DFT results

hydrogen interstitial defect in amorphous In-Ga-Zn oxide of metal composition In:Ga:Zn = 3:1:2, 168-atom supercell, sample 5 / HSE06 (relaxed in HSE06) + transition-state theory with r²SCAN prefactors (remark: a learned potential made the glass; the activation energy is too high, to judge by measurements; the highest saddle's energy is only estimated) / activation energy of the defect's diffusivity (charge +1, 100 to 400 °C): 1.14 eV / log10 of the diffusivity's Arrhenius prefactor in cm²/s (charge +1, 100 to 400 °C): -1.3
amorphous phase of InGaZnO4 (3 K/ps quench), Ga atom (bonded to 4 O; 3.54 Å from the defect) at interstitial H (charge -1; as a hydroxyl; nearest metals Ga at 2.4 Å, Ga at 2.5 Å, Zn at 2.5 Å, Ga at 2.6 Å and In at 2.7 Å) / HSE06 on r²SCAN geometries (remark: such values missed their lab check; a learned potential made the glass; metals trap two of the electrons, and in HSE06 such forms are almost never as stable as charge +1; includes a lasting rearrangement of the glass; the sign means little, as η is near 1) / quadrupole coupling C_Q of ⁷¹Ga: 10.6 MHz
the gas-phase dissociation Hf(NMe2)2(OEt)⁻ → Hf(NMe2)2 + OEt⁻ / ωB97M-V//ωB97X-D3(BJ) (remark: not checked against measurements) / dissociation energy at 0 K: 3.47 eV
pristine Mo(110), reaction Si(nPr)(OMe)3 → SiC5H13O2* + CH2O* + H* (in which further bonds part too; Si(nPr)(OMe)3 = trimethoxy(propyl)silane), supercell area 1.12 nm², p_gas = 10 Pa / transition-state theory on rev-vdW-DF2//r²SCAN+rVV10 (remark: this method missed its lab check on sticking probabilities; other bonds change too; the adsorbed molecule has a nearly broken bond; with estimated vibrations) / log10 of the net rate per site in s⁻¹, ignoring competing reactions (150 °C): 4.3 / log10 of the net rate per site in s⁻¹, ignoring competing reactions (250 °C): 4.3 / log10 of the net rate per site in s⁻¹, ignoring competing reactions (350 °C): 4.2 / log10 of the net rate per site in s⁻¹, ignoring competing reactions (450 °C): 4.2